When the (21-3) surface of Sc5Hf2B13 (Pm) is calculated with DFT (r2SCAN), the surface energy γ is 2.32 J m-2. We ran hybrid DFT (HSE06) on SrB2O4 (Pbcn, orthorhombic) and found that its calculated band gap is 6.83 eV. When ordered Hg0.25Zn0.75S(010) (Pmn21, orthorhombic) is calculated with r2SCAN+rVV10, the χ (semilocal DFT) is 4.39 eV and the ionization potential (semilocal DFT) is 6.14 eV. We ran DFT (r2SCAN) on Sr23ZnZr4O32 (Cm) and found that its formation energy per atom is -3.10 eV atom⁻¹. When V9N4 (R-3m, rhombohedral) is calculated with DFT (r2SCAN), the total magnetic moment per atom is 0.00 μB/atom. When Ni35IrTe24(100) (Pm, monoclinic) is calculated with DFT (r2SCAN), the surface energy γ is 0.71 J m-2. We ran DFT (r2SCAN) on BaAu2GeS4 (I222) and found that its bulk elastic modulus is 33 GPa. When AuHf30C15PBr29 (Cm, monoclinic) is calculated with DFT (r2SCAN), the formation energy per atom is -1.32 eV atom⁻¹. When Ga9Ge2BiAs6 (Imm2, orthorhombic) is calculated with DFT (r2SCAN), the total magnetic moment per atom is 0.00 μB/atom. When Ag11V4O16 (P-1, triclinic) is calculated with DFT (r2SCAN), the calculated band gap is 0.00 eV. When Li2PaBr6(10-10) (P-31m, trigonal) (slab: large) is calculated with the study of adsorption in HSE06 (starting from r2SCAN+rVV10's structures), the HSE06 adsorption energy of CO is -0.25 eV. We ran DFT-PBEsol on CaEr3Co7Si7 (P4/nmm, tetragonal) and found that its bulk elastic modulus is 106 GPa.